* HI* dissociation to H* and I* on the Co/Si-terminated CoSi2(110) surface: harmonic transition-state theory on rev-vdW-DF2 (remark: this method missed its lab check on barriers) log10 of the forward rate constant in s⁻¹ (200 °C) 12.0, log10 of the forward rate constant in s⁻¹ (300 °C) 12.1, log10 of the forward rate constant in s⁻¹ (400 °C) 12.2, log10 of the backward rate constant in s⁻¹ (300 °C, per site at unit coverages) 2.3, log10 of the reaction probability per collision from the gas (300 °C) 0.0
* reaction Ir(EtCp)(cod)* → Ir(cod)* + (EtCp)* on Ir(111) precovered with 3.7 CO per nm², 1.61 nm² cell, cod: 1,5-cyclooctadiene: harmonic transition-state theory on r²SCAN+rVV10//rev-vdW-DF2 (remark: the same calculation in rev-vdW-DF2 missed its lab check on clean surfaces' barriers; the barrier may be too high, as the path starts above the reactants' lowest state; DFT didn't follow the whole path; may be too fast, as any rise to the separated fragments isn't counted) log10 of the forward rate constant in s⁻¹ (200 °C) 0.5, log10 of the forward rate constant in s⁻¹ (300 °C) 2.7, log10 of the forward rate constant in s⁻¹ (400 °C) 4.3
* reaction Ni(Me-amd)2* → Ni(CH3NC(CH3)NCH2)(Me-amd)* + H* on Ni/Si-terminated NiSi(111) precovered with 3.9 I per nm², 1.54 nm² cell, Me-amd: N,N'-dimethylacetamidinate: harmonic transition-state theory on rev-vdW-DF2 (remark: this method missed its lab check on clean surfaces' barriers; the surface itself rearranges; the layer rearranges into a higher form than its reference, and a lower one may exist; an adsorbed state may be short-lived; it may split as it lands; the barrier may be far too high, as the path may not begin at the reactant's lowest pose; may be too fast, as any rise to the separated fragments isn't counted) log10 of the forward rate constant in s⁻¹ (200 °C) 0.0, log10 of the forward rate constant in s⁻¹ (300 °C) 2.2, log10 of the forward rate constant in s⁻¹ (400 °C) 3.7
* the reaction RuCp(CO)* → Ru(CO)* + (Cp)* on Ru(10-15): harmonic transition-state theory on rev-vdW-DF2 (remark: this method missed its lab check on barriers; an adsorbate's ring lies on the surface, and has nearly left its metal) log10 of the forward rate constant in s⁻¹ (200 °C) 6.1, log10 of the forward rate constant in s⁻¹ (300 °C) 7.4, log10 of the forward rate constant in s⁻¹ (400 °C) 8.3
* elementary step CH3CH2OH* → CH2CH2OH* + H* on PF3-covered Rh(111) with 3.0 preadsorbed PF3 per nm², periodic surface cell of 1.01 square nanometres: harmonic transition-state theory on rev-vdW-DF2 (remark: this method missed its lab check on clean surfaces' barriers) log10 of the forward rate constant in s⁻¹ (200 °C) 7.0, log10 of the forward rate constant in s⁻¹ (300 °C) 7.9, log10 of the forward rate constant in s⁻¹ (400 °C) 8.6, log10 of the backward rate constant in s⁻¹ (300 °C, per site at unit coverages) 7.6
* the reaction Al(N(CH3)2)3Br* → Al(N(CH3)2)2Br* + N(CH3)2* on Al-terminated D023-ZrAl3(110): harmonic transition-state theory on RPBE//rev-vdW-DF2 log10 of the forward rate constant in s⁻¹ (200 °C) 9.5, log10 of the forward rate constant in s⁻¹ (300 °C) 10.0, log10 of the forward rate constant in s⁻¹ (400 °C) 10.4, log10 of the backward rate constant in s⁻¹ (300 °C, per site at unit coverages) -3.3
* surface reaction MoO2Br2_ads → MoO2Br_ads + Br_ads on Mo(321) with 6.3 × 10¹⁴ cm⁻² of preadsorbed Br, periodic surface cell of 1.11 square nanometres: harmonic transition-state theory on r²SCAN+rVV10//rev-vdW-DF2 (remark: the same calculation in rev-vdW-DF2 missed its lab check on clean surfaces' barriers; the layer rearranges into a higher form than its reference, and a lower one may exist; the saddle has no imaginary mode on a rigid slab; may be too fast, as any rise to the separated fragments isn't counted) log10 of the forward rate constant in s⁻¹ (200 °C) 7.8, log10 of the forward rate constant in s⁻¹ (300 °C) 8.6, log10 of the forward rate constant in s⁻¹ (400 °C) 9.2
* the reaction MoCl4* + SiCl3* → MoCl3* + SiCl4* on Mo/Si-terminated tetragonal MoSi2(110): harmonic transition-state theory on r²SCAN+rVV10//rev-vdW-DF2 (remark: the same calculation in rev-vdW-DF2 missed its lab check on barriers) log10 of the forward rate constant in s⁻¹ (200 °C, per site at unit coverages) 2.3, log10 of the forward rate constant in s⁻¹ (300 °C, per site at unit coverages) 4.3, log10 of the forward rate constant in s⁻¹ (400 °C, per site at unit coverages) 5.6, log10 of the backward rate constant in s⁻¹ (300 °C, per site at unit coverages) 10.4
* SiH2Cl2(ads) → SiH2Cl(ads) + Cl(ads) on Me-amd-precovered (3.2 nm⁻²) Co/Si-terminated CoSi(100), 1.56 nm² cell, Me-amd: N,N'-dimethylacetamidinate: harmonic transition-state theory on RPBE//rev-vdW-DF2 (remark: it may split as it lands; the layer has a lower arrangement that the search missed; the reactant is unbound in this method, so this means little) log10 of the forward rate constant in s⁻¹ (200 °C) -9.7, log10 of the forward rate constant in s⁻¹ (300 °C) -6.2, log10 of the forward rate constant in s⁻¹ (400 °C) -3.7
* reaction Ru(C6H6)* → Ru(cyclo[CCHCHCHCHCH])* + H* on Al/Ru-terminated RuAl(110): harmonic transition-state theory on rev-vdW-DF2 (remark: this method missed its lab check on barriers) log10 of the forward rate constant in s⁻¹ (200 °C) 5.2, log10 of the forward rate constant in s⁻¹ (300 °C) 6.5, log10 of the forward rate constant in s⁻¹ (400 °C) 7.4
* AlH(CH3)* → Al(CH3)* + H* step on a θ-CuAl2(101) slab with mixed Al/Cu termination: harmonic transition-state theory on rev-vdW-DF2 (remark: this method missed its lab check on barriers) log10 of the forward rate constant in s⁻¹ (200 °C) 10.3, log10 of the forward rate constant in s⁻¹ (300 °C) 10.8, log10 of the forward rate constant in s⁻¹ (400 °C) 11.2, log10 of the backward rate constant in s⁻¹ (300 °C, per site at unit coverages) 9.4
* surface reaction AlCl4* → AlCl3* + Cl* over η2-CuAl(001) (Al/Cu termination, b < c < a setting): harmonic transition-state theory on RPBE//rev-vdW-DF2 log10 of the forward rate constant in s⁻¹ (200 °C) 12.6, log10 of the forward rate constant in s⁻¹ (300 °C) 12.7, log10 of the forward rate constant in s⁻¹ (400 °C) 12.7, log10 of the backward rate constant in s⁻¹ (300 °C, per site at unit coverages) 6.7
* SiH4* + I* -> SiH3* + HI* on Si/Ti-terminated Ti5Si3 (0001): harmonic transition-state theory on optB88-vdW//rev-vdW-DF2 (remark: the same calculation in rev-vdW-DF2 missed its lab check on barriers; the program warned about an electronic state; a much lower path may exist; the path's real top is probably higher; only an estimate, as no saddle converged) log10 of the forward rate constant in s⁻¹ (200 °C, per site at unit coverages) -18.7, log10 of the forward rate constant in s⁻¹ (300 °C, per site at unit coverages) -13.0, log10 of the forward rate constant in s⁻¹ (400 °C, per site at unit coverages) -9.0, log10 of the backward rate constant in s⁻¹ (300 °C, per site at unit coverages) 7.0
* reaction HfCp2* → Hf(Cp)* + (Cp)* on Hf/N-terminated HfN(100): harmonic transition-state theory on r²SCAN+rVV10//rev-vdW-DF2 (remark: the same calculation in rev-vdW-DF2 missed its lab check on barriers; DFT didn't follow the whole path) log10 of the forward rate constant in s⁻¹ (200 °C) 2.5, log10 of the forward rate constant in s⁻¹ (300 °C) 4.5, log10 of the forward rate constant in s⁻¹ (400 °C) 5.9, log10 of the backward rate constant in s⁻¹ (300 °C, per site at unit coverages) 4.2
* CN* → C* + N* on the Al-terminated (100) surface of NiAl: harmonic transition-state theory on r²SCAN+rVV10//rev-vdW-DF2 (remark: the same calculation in rev-vdW-DF2 missed its lab check on barriers) log10 of the forward rate constant in s⁻¹ (200 °C) -5.0, log10 of the forward rate constant in s⁻¹ (300 °C) -1.8, log10 of the forward rate constant in s⁻¹ (400 °C) 0.4, log10 of the backward rate constant in s⁻¹ (300 °C, per site at unit coverages) -13.9